Simulation summary

[r²SCAN] F segregated at the Σ5 (310)[001] symmetric tilt grain boundary in fcc Au, 1 solute atom per 0.54 nm² (remark: this method missed its lab check): ΔE_seg for the most stable segregation site, bulk Au substitutional reference (negative = attractive) = -0.25 eV